We ran isotropic Eliashberg theory in PBEsol on PdIrLu2 (Fm-3m) and found that its isotropic Eliashberg T_c is 0.0 K.

When I3Cl (Pmmn) is calculated with an independent-particle absorption spectrum (r²SCAN+rVV10, shifted to HSE06's gap), the Δn at 589 nm is 1.903, the n(589 nm) is 3.04 and the calculated absorption onset relative to the band gap is 0.38 eV.

We ran r²SCAN+rVV10 on lead diiodide (Fm-3m) and found that its static ε_r is 52.1. Experiment gives PbI2 (P-3m1) a static permittivity of 20.8.

When Cs3Zr4Se8 (R3m) is calculated with DFT (PBEsol), the mean atomic volume is 28.4 Å^3/atom.

We ran Boltzmann equation in PET-MAD (on a structure that the potential relaxed and DFT didn't) on delafossite CoCuO2 (R-3m) (temperature: 300) and found that its direction-averaged lattice thermal conductivity at 300 K from the phonon BTE with a machine-learning interatomic potential is 99.60 W/m·K, its MLIP-BTE lattice thermal conductivity κ_L in the best-conducting direction at 300 K is 105.7 W/m·K, its smallest eigenvalue of κ_lat (ML potential, phonon BTE, T = 300 K) is 96.6 W/m·K, its κ_L,max/κ_L,min at 300 K (MLIP, BTE) is 1.09, its MLIP-BTE average κ_lat at 300 K with no isotope scattering is 102.2 W/m·K and its mode-averaged relative phonon linewidth ⟨Γ/ω⟩ (MLFF + BTE, 300 K) is 2.4 %.

We ran DFT (r2SCAN) on Ca3Sr2Ge3 (I4cm) and found that its mean atomic volume is 29.6 Å^3/atom.

We ran DFT (PBEsol) on Pt4Cd3Ge5 (P-43m) (wavelength: 633, thickness: 10) and found that its smallest principal value of ħω_p is 5.44 eV, its intermediate-to-maximum principal plasma frequency ratio is 1, its width of the photon-energy interval showing hyperbolic behaviour is 0.00 eV and its polarised reflectance contrast ΔR at 633 nm is 0 points.

When CoSCl (Pmmn) is calculated with hybrid DFT (HSE06), the calculated E_gap is 1.18 eV.